| Crystal | Symmetry | Theory | Result |
|---|---|---|---|
| monoclinic GaAlO3 | - | r2SCAN+rVV10, averaged at 300 K | average hole effective mass 3.40 mₑ |
| Pb2Cd(BO3)2 | P-3 | r2SCAN, averaged at 300 K | average hole effective mass 2.91 mₑ |
| Na2PbF6 | P-31m | r2SCAN+rVV10, averaged at 300 K | average hole effective mass 15.74 mₑ |
| PbPo(BO3)2 | R-3 | r2SCAN+rVV10, averaged at 300 K | average hole effective mass 0.84 mₑ |
| ScInF6 | P2/c | r2SCAN+rVV10, averaged at 300 K | average hole effective mass 10.57 mₑ |
| K2HgCl2F2 | I4/mmm | r2SCAN, averaged at 300 K | average hole effective mass 2.61 mₑ |
| TlThSbO6 | P312 | r2SCAN+rVV10, averaged at 300 K | average hole effective mass 3.01 mₑ |
| BeInF5 | C2/c | r2SCAN+rVV10, averaged at 300 K | average hole effective mass 7.30 mₑ |
| CdCl2 | R-3m | r2SCAN+D4, averaged at 300 K | average hole effective mass 1.83 mₑ |
| Cd2ZnCl6 | P-31m | r2SCAN+D4, averaged at 300 K | average hole effective mass 2.81 mₑ |
| YInF6 | P2_1/m | r2SCAN+rVV10, averaged at 300 K | average hole effective mass 5.33 mₑ |
| Hg2CdF6 | I4/mmm | r2SCAN+rVV10, averaged at 300 K | average hole effective mass 9.84 mₑ |
| InSnF3 | P2_12_12_1 | r2SCAN, averaged at 300 K | average hole effective mass 1.68 mₑ |
| Mg2GaSbO6 | R3 | r2SCAN+rVV10, averaged at 300 K | average hole effective mass 3.43 mₑ |
| PbB2TeO6 | R-3 | r2SCAN+rVV10, averaged at 300 K | average hole effective mass 0.85 mₑ |
| TlAlF6 | P42/m | r2SCAN+rVV10, averaged at 300 K | average hole effective mass 3.71 mₑ |
| Pb2(BO3)Br | P321 | r2SCAN+rVV10, averaged at 300 K | average hole effective mass 1.26 mₑ |
| Pb2ZnTeO6 | Fm-3m | r2SCAN+rVV10, averaged at 300 K | average hole effective mass 1.27 mₑ |
| PbAsO3Cl | P-3 | a calculation of effective masses (r2SCAN on HSE06+D3's structure, without spin-orbit coupling) | average hole effective mass 0.81 mₑ; conduction-band density of states effective mass 0.54 mₑ; lightest principal electron mass 0.48 mₑ; electron effective mass in the heaviest direction 0.75 mₑ; vertical energy gap from the conduction band edge to the next band up 1.73 eV; hole density-of-states effective mass 1.24 mₑ |
| BiCdO2Br | P2_1/m | r2SCAN+rVV10, averaged at 300 K | average hole effective mass 1.80 mₑ |
| γ-SnF2 | P41212 | r2SCAN, averaged at 300 K | average hole effective mass 1.81 mₑ |
| PbHgF6 | R-3 | r2SCAN+rVV10, averaged at 300 K | average hole effective mass 2.59 mₑ |
| NaBiF6 | R-3 | r2SCAN+rVV10, averaged at 300 K | average hole effective mass 17.15 mₑ |
| TlSn2F5 | P2_1/m | r2SCAN, averaged at 300 K | average hole effective mass 2.37 mₑ |